DFT-r2SCAN run on SiO2 in P6322, hexagonal, niobium substituting for silicon, substitution level 1/12 finished: cell length a = 5.106 Å, lattice constant c = 8.701 Å, per-atom volume change ΔV/V0 = 4.407 %
DFT-r2SCAN run on ScZn2 in P-62m finished: cell length a = 7.025 Å, lattice constant c = 3.576 Å
DFT-r2SCAN run on In4Se3S2 in C2/m, monoclinic, antimony substituting for selenium (5-fold site), 16.7% Sb-doped finished: cell length a = 13.48 Å, cell parameter along the b axis = 4.003 Å, lattice constant c = 10.02 Å, doped-site bond distance d_avg, averaged over the 5 nearest neighbours = 2.915 Å, per-atom volume change ΔV/V0 = 1.922 %
DFT-r2SCAN run on HfTi3As2P2 in P3m1, trigonal finished: cell length a = 3.598 Å, lattice constant c = 12.04 Å, mass density = 6.568 g cm⁻³, average nearest-neighbour interatomic distance = 2.510 Å, shortest interatomic distance d_min = 2.446 Å
DFT-r2SCAN run on AgIn2SbTe2 in Cm, monoclinic finished: cell length a = 7.961 Å, cell parameter along the b axis = 13.83 Å, lattice constant c = 7.616 Å
DFT-r2SCAN run on B2 RhAl in Pm-3m finished: cell length a = 2.978 Å [experiment: a = 2.99 Å (CsCl type)]
DFT-r2SCAN run on Sc2InAlN4 in R3m, P substituting for N (next to 3 Al and 3 In), 1 in 16 finished: cell length a = 3.191 Å, lattice constant c = 31.07 Å, doped-site bond distance d_avg, averaged over the 6 nearest neighbours = 2.394 Å, per-atom volume change ΔV/V0 = 4.590 %
DFT-r2SCAN run on Ba6Ni5O15 in R32, rhombohedral, magnesium substituting for nickel (site 3 of 3), substitution level 1/5 finished: cell length a = 10.11 Å, lattice constant c = 12.63 Å, doped-site bond distance d_avg, averaged over the 6 nearest neighbours = 2.043 Å, per-atom volume change ΔV/V0 = 2.872 %
r2SCAN+rVV10 run on ScGeSb3Te7 in P3m1, trigonal, chlorine substituting for tellurium (site 6 of 7), substitution level 1/28 finished: cell length a = 4.237 Å, lattice constant c = 23.99 Å, doped-site bond distance d_avg, averaged over the 6 nearest neighbours = 3.147 Å, per-atom volume change ΔV/V0 = -0.347 %
DFT-r2SCAN run on BaRh2In9 in P6/mmm, hexagonal, silver substituting for rhodium, substitution level 1/4 finished: cell length a = 8.957 Å, lattice constant c = 4.366 Å, doped-site bond distance d_avg, averaged over the 9 nearest neighbours = 2.883 Å, per-atom volume change ΔV/V0 = 2.631 %
DFT-r2SCAN run on Ta2W in C2/m, monoclinic, niobium substituting for tungsten, substitution level 1/12 finished: cell length a = 10.35 Å, cell parameter along the b axis = 3.238 Å, lattice constant c = 6.552 Å, doped-site bond distance d_avg, averaged over the 8 nearest neighbours = 2.810 Å, per-atom volume change ΔV/V0 = 0.327 %
DFT-r2SCAN run on Ta2Rh5Ni in Pbam, orthorhombic, iron substituting for nickel, substitution level 1/4 finished: cell length a = 5.415 Å, cell parameter along the b axis = 10.80 Å, lattice constant c = 3.865 Å, doped-site bond distance d_avg, averaged over the 12 nearest neighbours = 2.707 Å, per-atom volume change ΔV/V0 = 0.444 %